Calculated properties

When an In atom (bonded to 4 O; 3.29 Å from the defect) at interstitial H (charge -1; as H on metal; nearest metals Zn at 1.6 Å, Zn at 2.6 Å, Ga at 2.7 Å, Zn at 3.1 Å and In at 3.1 Å) in amorphous InGaZnO4 of low density (5.24 g/cm³) is calculated with r2SCAN (remark: such values missed their lab check, which had only other elements; a learned potential made the glass; usually not the lowest form at this charge), the quadrupole coupling C_Q of ¹¹⁵In is 343 MHz and the field-gradient asymmetry η is 0.89.